First-principles data

1. CoNiAl2, (110) slab, about 10 Å thick, with Cu for the outermost Al: r²SCAN (remark: doubtful) work function 4.78 eV
2. MgHg2, (001) slab, about 14 Å thick (on the ordered crystal's own axes): vdW-DF-C09 work function 3.37 eV
3. Ti4CN3 (space group P4/mmm, no. 123), (110)-oriented surface, 6.3 Å film: r²SCAN work function 3.01 eV
4. NiAuCu2In2 (space group P3m1, no. 156), (11-20)-oriented surface, 8.8 Å film: r²SCAN work function 4.43 eV